DFT results

According to r²SCAN, LuOs3B2 (space group P6/mmm) has a ρ of 16.20 g/cc, a signed distance to the hull of all other phases (positive above) of 90 meV atom⁻¹, an energy of cohesion of 7.21 eV per atom and a DOS at EF of 0.45 per eV per atom.
According to r2SCAN+U+rVV10, K3MnThCl9 (space group R-3) (remark: the magnetic order is undecided) has a maximum atomic magnetic moment μ_max of 4.55 μ_B, a saturation magnetic polarisation Js of 0.00 T and a min(E_non-FM) − EFM of 0.0 meV per magnetic atom.
According to HSEsol, Tl4CdF6 (space group I4/mmm) has a theoretical Eg (direct) of 4.07 eV, a ρ of 8.01 g/cc and a signed distance to the hull of all other phases (positive above) of 22 meV atom⁻¹.
At the HSE06 level, TlAuS2 (space group C2/m) shows a theoretical VBM–CBM gap of 0.11 eV.
At the HSE06 level, K4NiO4 (space group I-4) shows a theoretical Eg (direct) of 2.89 eV and a ρ of 2.70 g/cc.
According to r2SCAN+rVV10, Ti3W2O11Cl2 (space group P-1) has a V/N of 14.3 A^3/atom.
According to r2SCAN+U, CuCoF6 (space group C2/m) has a V/N of 12.1 A^3/atom.
According to r²SCAN, NiMnO2 (space group R-3m) has a ΔEf of -1.53 eV per atom.